Simulation summary

CdZnTe2 (P-4m2) by PET-OMAD-S (machine-learned potential) -> average volume per atom 31.0 Å^3/atom
PdNi (R-3m), -0.5% uniaxial strain along [11-20] by SevenNet-l3i5 (machine-learned potential) -> average volume per atom 13.4 Å^3/atom
rhombohedral CaLa2FeO6 (R-3, #148) by PET-OMat-S (machine-learned potential) -> average volume per atom 13.4 Å^3/atom
rhombohedral SrTiNi2Bi2 (R3m, #160), biaxially strained by -1.6% in the (0001) plane by DFT-PBEsol -> average volume per atom 21.7 Å^3/atom